DFT results

Crystal, Space group, System, Method, E_surf [J/m²]
Hg8Zn3ReTe12, P1, (100) surface, r²SCAN+rVV10, 0.4
orthorhombic InZn2Zr2, Cmmm, (111)-oriented surface, r2SCAN meta-GGA, 1.6
LaMnSi2, Cmcm, (150) surface, r2SCAN meta-GGA, 1.0
hexagonal Ti4GaN3, P63/mmc, (20-21)-oriented surface, DFT (PBEsol), 2.4
monoclinic Hf6C5N, C2/m, (131)-oriented surface, r2SCAN meta-GGA, 1.8
orthorhombic GaHf4N2, Cmcm, (001)-oriented surface, DFT (PBEsol), 2.2
SiBr2Cl2, C2/c, (201) surface, r²SCAN+rVV10, 0.1
triclinic Mo3Ca2O8, P-1, (001)-oriented surface, r²SCAN+U+rVV10, 1.1
hexagonal WZnN2, P63mc, (10-13)-oriented surface, r²SCAN+rVV10, 2.6
orthorhombic Zr8Mg, Cmcm, (061)-oriented surface, r2SCAN meta-GGA, 1.6
ferroelectric TaLiO3, -, (01-12)-oriented surface, r²SCAN+rVV10, 1.3
tetragonal Ir3NiSc4, I4/mmm, (101)-oriented surface, r2SCAN meta-GGA, 1.9
Tl3ScSe3, P21/m, (100) surface, r2SCAN meta-GGA, 0.1
tetragonal Ga9Ru5Y2, I4/mmm, (111)-oriented surface, r2SCAN meta-GGA, 1.7
CaSnO3, Cmcm, (130) surface, r2SCAN meta-GGA, 1.1
monoclinic V2Na5N5, C2/m, (001)-oriented surface, r2SCAN meta-GGA, 0.8